| Crystal | System | Theory | Remark | Barrier for the same area of wall without the defect [eV] |
|---|---|---|---|---|
| silicon substituted for hafnium at the head-to-tail 90° domain wall on the (011) plane of Hf₀.₅Zr₀.₅O₂ (space group Pca2_1) | a twin that exchanges b and c, by the operation (a,c,b), cations ordered in planes that alternate along a, charge 0, defect at (0, 0, 0) of the non-polar parent's cell, one defect per 75 Å² of wall, wall moving with oxygen staying in its cation tetrahedron | r2SCAN+rVV10 | not checked against measurements | 0.067 |
| F_O defect at the (11-20) 180° domain wall in R3c LiNbO₃ | Y wall, defect charge +1 e, site (0.625, 0.875, 0.25) of the paraelectric rhombohedral parent cell, A_wall = 82 Å² per defect | r2SCAN+rVV10 | not checked against measurements | 0.212 |
| hydrogen ion (proton) bound to O at the 180° ferroelectric domain wall on (010) in polar orthorhombic (Pca2₁) ZrO₂ | tetragonal order reversed and polar layers in registry across the DW (local Pbca structure), defect charge +1, site (0.25, 0.75, 0.25) of the nonpolar reference cell, O site coordination 3, 1 defect/54 Å² of DW, DW propagation by O displacement across the cation plane | LDA on r2SCAN+rVV10 geometries | not checked against measurements | 0.690 |
| La_Zr–V_O pair at the 180° domain wall lying in the (010) plane of the polar o-phase (Pca2₁) of ZrO₂ | for a complex in the +1 charge state at (0, 0, 0) and (-0.25, -0.25, 0.25) of the nonpolar parent cell, one per 54 Å² of wall, 3-fold oxygen site, tetragonal distortion inverted, polar layers in registry, Pbca-like wall advancing as O moves through the cation plane | LDA on r2SCAN+rVV10 geometries | not checked against measurements | 0.690 |
| substitutional N_O defect at the (100) 180° domain wall of Pca2_1 HfO₂ | wall without tetragonal-mode reversal or polar-layer shift, moving with O kept inside its metal tetrahedron, one q = -1 defect per 51 Å² of wall, located at (0.25, 0.25, 0.25) in the non-polar parent cell, 4-fold O site | r2SCAN on r2SCAN+rVV10 geometries | not checked against measurements; depends on the cell's width | 0.321 |
| Ta in place of Hf at the 180° domain wall on (010) in polar orthorhombic (Pca21) HfO2 | with the tetragonal pattern reversed and the polar layers in register, which is locally Pbca, charge +1, defect at (0, 0, 0) of the non-polar parent's cell, one defect per 53 Å² of wall, wall moving with oxygen crossing the cation plane | r2SCAN on r2SCAN+rVV10 geometries | not checked against measurements | 0.856 |
| substitutional Be_Hf defect at the (010) 180° domain wall of Pca2_1 Hf₀.₅Zr₀.₅O₂ | X2^- mode changes sign across the DW, polar layers unshifted (locally Pbca), [001] layered cation ordering, q = -2, site (0, 0, 0) in the nonpolar reference cell, 1 defect/53 Å² of DW, DW motion by O shifts across the cation plane | PBEsol on r2SCAN+rVV10 geometries | not checked against measurements | 0.729 |
| Zr in place of Hf at the 180° domain wall on (100) in polar orthorhombic (Pca21) HfO2 | with the tetragonal pattern kept and the polar layers in register, charge 0, defect at (0.5, 0, 0.5) of the non-polar parent's cell, one defect per 51 Å² of wall, wall moving with oxygen staying in its cation tetrahedron | LDA on r2SCAN+rVV10 geometries | not checked against measurements; depends on the cell's width | 0.316 |